Calculated properties

TiF4 adsorbed on TiN(111), with a full layer of NH in the places of the next N (coverage 1.08 per nm², intact) was studied in vdW-DF2 (remark: an idealized termination), where its closest bonding distance of adsorbate Ti to surface N equals 2.03 Å.